{"compound": "Re monomer on Ir(111)", "system": "unreacted with the surface", "method": "GGA-PBEsol", "remark": "the same calculation in r2SCAN+rVV10 missed its lab check", "binding energy relative to the free atom (positive = bound) [eV]": 6.31}
{"compound": "Mg monomer on Pt(111)", "system": "unreacted with the surface", "method": "RPBE", "remark": "the same calculation in r2SCAN+rVV10 missed its lab check", "binding energy relative to the free atom (positive = bound) [eV]": 2.66}
{"compound": "one Co adatom on the clean monoclinic ZrO2(-111) surface", "system": "unreacted with the surface", "method": "GGA-PBEsol", "remark": "the same calculation in r2SCAN+rVV10 missed its lab check; rests on an intact structure that is metastable against reacting with the surface", "binding energy relative to the free atom (positive = bound) [eV]": 2.12}
{"compound": "a single Mg adatom on bare rutile TiO2(110)", "system": "unreacted with the surface", "method": "r2SCAN+rVV10", "remark": "this method missed its lab check; depends on the slab's thickness", "binding energy relative to the free atom (positive = bound) [eV]": 2.47}
{"compound": "a single Ta adatom on α-cristobalite SiO2(101) with 2.4 OSiMe3 and 2.4 OH per nm²", "system": "unreacted with the surface", "method": "r2SCAN+rVV10", "remark": "this method missed its lab check; an atom lies within the surface; rests on an intact structure that is metastable against reacting with the surface", "binding energy relative to the free atom (positive = bound) [eV]": 0.84}
{"compound": "Bi_1 on monolayer MoTe2", "system": "unreacted with the surface", "method": "r2SCAN+rVV10", "remark": "this method missed its lab check", "binding energy relative to the free atom (positive = bound) [eV]": 0.37}
{"compound": "isolated Sb adatom on the clean p(2×2) buckled-dimer Ge(100) surface", "system": "unreacted with the surface", "method": "r2SCAN+rVV10", "remark": "this method missed its lab check; may include a change of the surface itself; the intact adatom is only metastable", "binding energy relative to the free atom (positive = bound) [eV]": 2.64}
{"compound": "Re_1 on monolayer MoSe2", "system": "unreacted with the surface", "method": "GGA-PBEsol", "remark": "the same calculation in r2SCAN+rVV10 missed its lab check; rests on an intact structure that is metastable against reacting with the surface", "binding energy relative to the free atom (positive = bound) [eV]": 1.94}
{"compound": "lone titanium adatom on otherwise adsorbate-free β-Si3N4(0001)", "system": "including any reaction with the surface", "method": "GGA-PBEsol", "remark": "the same calculation in r2SCAN+rVV10 missed its lab check; it reacts with the surface, and a lower structure may well be missing; the surface is metastable, as it has a lower form", "binding energy relative to the free atom (positive = bound) [eV]": 8.03}
{"compound": "single Mg adatom on TiN(111) with 1 ML of F occupying the sites of the next N layer", "system": "unreacted with the surface", "method": "RPBE", "remark": "the same calculation in r2SCAN+rVV10 missed its lab check; an idealized termination", "binding energy relative to the free atom (positive = bound) [eV]": 0.02}
{"compound": "individual Mg atom on an uncovered TiC(100) substrate", "system": "unreacted with the surface", "method": "GGA-PBEsol", "remark": "the same calculation in r2SCAN+rVV10 missed its lab check", "binding energy relative to the free atom (positive = bound) [eV]": 0.98}
{"compound": "Zn_1 on monolayer MoS2", "system": "unreacted with the surface", "method": "GGA-PBEsol", "remark": "the same calculation in r2SCAN+rVV10 missed its lab check", "binding energy relative to the free atom (positive = bound) [eV]": 0.16}